Calculated properties

Calculations on Tc on Hf's site in monoclinic HfO2 in P21/c (charge +2, spin 1/2, about C1 symmetry, nucleus: O with 1 Tc at 1.86 Å and 2 Hf at 2.23 to 2.27 Å, 1.86 Å from the atom with the most spin) with PBEsol on HSE06 geometries yield an isotropic hyperfine interaction with the oxygen-17 nucleus of -1.39 MHz, an anisotropic part b of the ¹⁷O hyperfine interaction (A∥ = a_iso + 2b) of -12.2 MHz, an electric quadrupole interaction constant eQV_zz/h of O-17 of -4.20 MHz and a Voronoi spin population of the atom of 0.067 electrons. Calculations on a Ga-for-Zr substitution in monoclinic O₂Zr (charge +1, spin 1, about C1 symmetry, nucleus: O with 1 Ga at 2.13 Å and 2 Zr at 2.28 to 2.36 Å, with the most spin) with r2SCAN on HSE06 geometries (remark: a lower, rearranged state exists; in a test radical the isotropic part was over 25% off the all-electron value) yield an isotropic hyperfine interaction with the oxygen-17 nucleus of -47.5 MHz and an anisotropic part b of the ¹⁷O hyperfine interaction (A∥ = a_iso + 2b) of -58.8 MHz. Calculations on a W-for-Hf substitution neighboring a F-for-O substitution in ordered Hf₀.₅Zr₀.₅O₂ in No. 7 (polar orthorhombic phase, Hf and Zr in alternate (001) planes, charge 0, spin 3/2, on the O site with 2 Hf and 1 Zr at a mean 2.11 Å, about C1 symmetry, nucleus: O with 2 Zr at 2.01 to 2.14 Å and 1 W at 2.06 Å, 2.06 Å from the atom with the most spin) with DD-PBE0 on HSE06 geometries yield an isotropic hyperfine interaction with the oxygen-17 nucleus of -1.45 MHz, an anisotropic part b of the ¹⁷O hyperfine interaction (A∥ = a_iso + 2b) of 2.08 MHz and a Voronoi spin population of the atom of 0.113 electrons. Calculations on Ga on Al's site next to a vacancy of Al in alpha-Al2O3 in R-3c (charge 0, spin 3/2, about C1 symmetry, nucleus: O with 4 Al at 1.86 to 2.07 Å, 5.56 Å from the atom with the most spin) with r2SCAN on HSE06 geometries (remark: a state with opposed spins is lower; the ground state is unsure; in a test radical the isotropic part was over 25% off the all-electron value) yield an isotropic hyperfine interaction with the oxygen-17 nucleus of -13.2 MHz and an anisotropic part b of the ¹⁷O hyperfine interaction (A∥ = a_iso + 2b) of -8.74 MHz. With DFT-HSE06, we obtain for Ga on Mg's site next to Ti on Mg's site in MgO in Fm-3m (charge -1, spin 1, about C2v symmetry, nucleus: O with 5 Mg at 1.97 to 2.15 Å, 3.63 Å from the atom with the most spin, mean of 2 alike) an isotropic hyperfine interaction with the oxygen-17 nucleus of 0.59 MHz, an anisotropic part b of the ¹⁷O hyperfine interaction (A∥ = a_iso + 2b) of -0.69 MHz, an electric quadrupole interaction constant eQV_zz/h of O-17 of 0.84 MHz, an EFG asymmetry (Vxx − Vyy)/Vzz of 0.10, a Voronoi spin population of the atom of 0.002 electrons and a p-projected spin magnetization within the atom's PAW sphere of 0.002 electrons. Calculations on an O vacancy neighboring a Ca-for-Ga substitution in β-Ga₂O₃ in No. 12 (charge 0, spin 1/2, on the O site with 3 Ga at a mean 1.91 Å and the Ga site with 6 O at a mean 2.00 Å, about C1 symmetry, nucleus: O with 3 Ga at 1.83 to 1.96 Å, 3.26 Å from the atom with the most spin) with r2SCAN on HSE06 geometries (remark: this charge is never the stable one; in a test radical the isotropic part was over 25% off the all-electron value) yield an isotropic hyperfine interaction with the oxygen-17 nucleus of -14.3 MHz and an anisotropic part b of the ¹⁷O hyperfine interaction (A∥ = a_iso + 2b) of -2.39 MHz. Calculations on a Mg-for-Ti substitution neighboring a F-for-O substitution in anatase O₂Ti in No. 141 (charge 0, spin 1/2, about C2v symmetry, nucleus: O with 3 Ti at 1.92 to 2.00 Å, 2.7 Å from the atom with the most spin, mean of 4 alike) with DFT-HSE06 (remark: this charge is never the stable one) yield an isotropic hyperfine interaction with the oxygen-17 nucleus of -9.16 MHz, an anisotropic part b of the ¹⁷O hyperfine interaction (A∥ = a_iso + 2b) of -6.25 MHz, an electric quadrupole interaction constant eQV_zz/h of O-17 of -1.20 MHz, an EFG asymmetry (Vxx − Vyy)/Vzz of 0.75, a Voronoi spin population of the atom of 0.035 electrons and an integrated s spin density inside the atomic PAW sphere of 0.001 electrons. With r2SCAN on HSE06 geometries, we obtain for an O vacancy neighboring a Na-for-Zn substitution in B4 OZn (charge 0, spin 1/2, about Cs symmetry, nucleus: O with 4 Zn at 1.93 to 1.99 Å, 1.93 Å from the atom with the most spin, mean of 2 alike) (remark: this charge is never the stable one; in a test radical the isotropic part was over 25% off the all-electron value) an isotropic hyperfine interaction with the oxygen-17 nucleus of -22.8 MHz and an anisotropic part b of the ¹⁷O hyperfine interaction (A∥ = a_iso + 2b) of -5.29 MHz.